DFT results

PBEsol0 run on titanium orthosilicate in P2 finished: theoretical band gap = 5.99 eV
vdW-DF-cx run on Ge₂SeTe in R3̄m finished: theoretical band gap = 0.34 eV
r²SCAN run on Cd₆S₅Se in P3m1 finished: theoretical band gap = 1.15 eV
HSEsol run on zirconium orthogermanate in I4̄m2, +3% biaxial strain in the (110) plane finished: theoretical band gap = 4.63 eV